Computed values

ordered Mg<sub>0.5</sub>Hg<sub>0.5</sub>Te (#12)
functional: DFT-PBEsol
remark: doubtful
a-axis length: 7.861 Å
unit-cell edge length c: 7.036 Å

CoW (#221)
functional: PBEsol+DMFT
remark: not the ground state
maximum dynamically screened moment of a d shell in the paramagnetic state: 0.801 μ_B
instantaneous d-shell moment (maximum over sites): 1.589 μ_B
m*/m<sub>band</sub>: 1.860

Cs2RbTlCl4 (I4/mmm)
functional: PET-OMAD-S (machine-learned potential)
mean atomic volume: 37.3 Å³/atom

Nb<sub>2</sub>TiSiC<sub>4</sub> (#156), +2.4% uniaxial strain along [11-20]
functional: r2SCAN+SOC
N(E) within ~0.2 eV of E<sub>F</sub>: 0.378 states/eV per atom
elastic strain energy: 3.526 meV atom⁻¹
σ (uniaxial, tension positive): 3.220 GPa

Nb<sub>2</sub>GaC (#166)
functional: r2SCAN+rVV10
formation enthalpy: -0.55 eV/atom

TaAlRu<sub>3</sub> (#63)
functional: DFT-PBEsol
mean atomic volume: 14.3 Å³/atom

MoN<sub>2</sub> (#187), at 10 GPa
functional: DFT-HSE06
calculated energy band gap: 1.35 eV

ZrSn<sub>3</sub>Te<sub>7</sub>Se (#6)
functional: DFT-HSE06
remark: doubtful: it includes the strain energy of another functional's geometry
formation enthalpy: -0.29 eV/atom

MoCu<sub>3</sub> (#123)
functional: BEEF-vdW
mean atomic volume: 13.2 Å³/atom

Tl2ICl (Amm2)
functional: optB88-vdW
direction-averaged hole mass m<sub>h</sub> (harmonic mean): 0.377 m_0

As4Se3Te3 (Cm), -3% biaxial strain in the (100) plane
functional: r2SCAN+D3(BJ)
a-axis length: 20.17 Å
b: 3.787 Å
unit-cell edge length c: 6.569 Å
ρ: 6.124 g cm⁻³
mean nearest-neighbor separation: 2.674 Å
shortest bond length from Se to its first coordination sphere: 2.511 Å

Cu6AsN (Fm-3m)
functional: PET-OMAD-S (machine-learned potential)
mean atomic volume: 17.7 Å³/atom

Nb2Ru (P-3m1)
functional: DFT-r2SCAN
formation enthalpy: -0.28 eV/atom

Li<sub>2</sub>ZnSiS<sub>2</sub>Te<sub>2</sub> (#5)
functional: B3LYP
remark: without LO-TO splitting
highest Γ-point phonon frequency: 484 cm-1

Ti<sub>6</sub>Zn<sub>2</sub>As (#189)
functional: PET-OMAD-S (machine-learned potential)
elastic stiffness constant C<sub>44</sub>: 71.67 GPa
Poisson's ratio (Voigt–Reuss–Hill average): 0.309
longitudinal acoustic velocity (polycrystalline average): 5.712 km s⁻¹
transverse elastic wave velocity in the polycrystal: 3.000 km s⁻¹
θ<sub>D</sub> from elastic constants: 397.9 K

MgHg<sub>6</sub>Se<sub>6</sub>Te (#160)
functional: PET-OMat-S+D3(BJ) (machine-learned potential)
modulus of rigidity (Hill average): 12.60 GPa
Young's modulus E in the Hill approximation: 34.62 GPa
elastic stiffness constant C<sub>11</sub>: 67.39 GPa
elastic stiffness constant C<sub>12</sub>: 36.97 GPa
elastic stiffness constant C<sub>13</sub>: 32.77 GPa
elastic stiffness constant C<sub>33</sub>: 72.47 GPa

ordered Sn<sub>0.25</sub>Si<sub>0.625</sub>Ge<sub>0.125</sub> (#6)
functional: r2SCAN+rVV10
remark: doubtful: it includes the strain energy of another functional's geometry
formation enthalpy: 0.13 eV/atom

Ba3Sc2Cu2O5S2 (I4/mmm)
functional: DFT-PBEsol
static relative permittivity: 24.0

InAl<sub>2</sub>P<sub>2</sub>Sb (#119)
functional: DFT (LDA)
calculated E<sub>g</sub> (direct): 0.974 eV

LiNO2 (Amm2)
functional: DFT-HSE06
remark: doubtful: it relaxed to a cell whose proportions differ from the given one's by over 8%
calculated E<sub>g</sub> (direct): 3.040 eV

MgHfIrIn (#216)
functional: rSCAN
CBM effective mass: 1.04 m_0

MgSiO<sub>3</sub> post-perovskite (#63), -1% uniaxial strain along [010]
functional: RS-DDH
calculated energy band gap: 8.40 eV
experimental value: unstrained MgSiO3 (enstatite, Pbca): band gap = 8.8 eV (300 K, normal-incidence specular reflectance)

Sn<sub>4</sub>GeSe<sub>6</sub> (#12)
functional: DFT-PBEsol
mean atomic volume: 25.9 Å³/atom

Ba<sub>2</sub>IrNiO<sub>6</sub> (#225), +3% biaxial strain in the (001) plane
functional: DFT-HSE06
maximum local spin moment: 1.788 μ_B

AlB2-type HfB<sub>2</sub> (#191)
functional: DFT-PBEsol
remark: without LO-TO splitting
highest Γ-point phonon frequency: 827 cm-1

LiAgZnSiSe<sub>3</sub>Te (#1)
functional: DFT-PBEsol
remark: doubtful
average ε<sub>∞</sub>: 7.631
long-wavelength refractive index n<sub>∞</sub> averaged over polarisation directions: 2.763

AcSBr (P4/nmm), +1.2% uniaxial strain along [001]
functional: DFT-PBEsol
static relative permittivity: 12.5

V<sub>2</sub>Pb (#139)
functional: DFT-HSE06
mean atomic volume: 16.3 Å³/atom

ordered LaAs<sub>0.5</sub>Sb<sub>0.5</sub> (#166)
functional: HISS
mean atomic volume: 32.2 Å³/atom

MgLaPd<sub>2</sub> (#123)
functional: WC
min. optical phonon freq. at Γ (imag. as negative): 81.51 cm-1

BaCaOSe (#186)
functional: DFT-HSE06
calculated energy band gap: 3.92 eV

CaSnF<sub>6</sub> (#12)
functional: DFT-PBEsol
mean Sn-site bond distance (CN = 6): 1.976 Å